Calculated properties

gas-phase dissociative attachment (e + Ge(SiH$_3$)$_3$ → SiH$_3$ + Ge(SiH$_3$)$_2$⁻)
functional: CCSD(T)//ωB97X-D3(BJ)
remark: not checked against measurements
E$_{th}$ (thermochemical, 0 K): 0.38 eV

the gas-phase dissociative ionization e⁻ + TaFCl4 → TaCl4⁺ + F + 2 e⁻
functional: PBE0-D3(BJ)//ωB97X-D3(BJ)
remark: not checked against measurements
E$_{th}$ (thermochemical, 0 K): 12.37 eV

gas-phase dissociative ionization e⁻ + Mo(C4H6)(CO) → Mo(CO)⁺ + 1,3-C4H6 + 2 e⁻, ligand: butadiene
functional: PBE0-D3(BJ)//ωB97X-D3(BJ)
remark: not checked against measurements
E$_{th}$ (thermochemical, 0 K): 9.31 eV

the gas-phase dissociative electron attachment e⁻ + 4-ClC6H4NH2 → C6H4Cl⁻ (SMILES Clc1cc[c]cc1) + NH2, parent molecule: 4-chloroaniline
functional: B2GP-PLYP-D3(BJ)//ωB97X-D3(BJ)
remark: not checked against measurements
E$_{th}$ (thermochemical, 0 K): 3.04 eV

e + MoOCl$_2$ → O + MoCl$_2$+ + 2e (dissociative ionization, gas phase)
functional: r2SCAN-D4//ωB97X-D3(BJ)
remark: not checked against measurements
E$_{th}$ (thermochemical, 0 K): 15.30 eV

gas-phase dissociative ionization e⁻ + NbF4(NHMe) → NbF3(NHMe)⁺ + F + 2 e⁻
functional: B2GP-PLYP-D3(BJ)//ωB97X-D3(BJ)
remark: not checked against measurements
E$_{th}$ (thermochemical, 0 K): 12.46 eV

the gas-phase dissociative electron attachment e⁻ + Ga(MeCp)Me2 → GaMe2 + MeCp⁻
functional: B2GP-PLYP-D3(BJ)//ωB97X-D3(BJ)
remark: not checked against measurements
E$_{th}$ (thermochemical, 0 K): 1.35 eV

inelastic electron–C$_2$F$_6$ collision yielding the cation CF$_3$⁺ and the anion CF$_3$⁻ in the gas phase, parent molecule: hexafluoroethane
functional: CCSD(T)//ωB97X-D3(BJ)
remark: not checked against measurements
E$_{th}$ (thermochemical, 0 K): 11.46 eV

dissociative attachment process e + GaH$_2$(NH$_2$) → H⁻ + GaH(NH$_2$) in the gas phase
functional: B2GP-PLYP-D3(BJ)//ωB97X-D3(BJ)
remark: not checked against measurements
E$_{th}$ (thermochemical, 0 K): 2.90 eV

gas-phase dissociative electron attachment e⁻ + FeCp(SiH3)(CO)2 → Fe(SiH3)(CO)2⁻ + Cp
functional: r2SCAN-D4//ωB97X-D3(BJ)
remark: not checked against measurements; the double hybrid and the other functionals disagree
E$_{th}$ (thermochemical, 0 K): 2.28 eV

ion-pair production in the gas phase (e + TeO$_3$ → TeO$_2$⁺ + O⁻ + e)
functional: r2SCAN-D4//ωB97X-D3(BJ)
remark: not checked against measurements
E$_{th}$ (thermochemical, 0 K): 11.16 eV

the gas-phase dissociative ionization e⁻ + GeMe3(SMe) → GeMe2(SMe) + CH3⁺ + 2 e⁻
functional: ωB97M-V//ωB97X-D3(BJ)
remark: not checked against measurements
E$_{th}$ (thermochemical, 0 K): 13.06 eV